crystal	space group	case	functional	remark	result
substitutional nitrogen impurity (N_O) in an amorphous oxide of In and Ga in the atomic ratio 3:1	-	at an O site originally bonded to In at 2.13 Å, In at 2.21 Å, In at 2.31 Å, In at 2.64 Å, Fermi level at the conduction band minimum, against ½N2 and ½O2	r2SCAN	a learned potential made the glass; not checked against measurements, and a related check on crystals missed; a single hole may be bound too weakly; one site in one model	E_form, charge state 0 4.59 eV
beta-silicon nitride	P63/m, hexagonal	oxygen dopant on a nitrogen site, on the N site with 3 Si neighbours at a mean 1.74 Å, net spin 1 μB at charge -2 and 0 μB at charge -3, in a metastable form at charge -3	DD-r2SCAN	it has rearranged away from the named sites; one charge is never the lowest (negative U); such values missed their lab check	vertical optical ionization energy, electron to the conduction band, initial charge state -3 2.45 eV; photon energy of vertical emission on hole capture at charge -3, if radiative 4.50 eV; optical ionization energy (vertical) for hole detrapping from charge -2 6.92 eV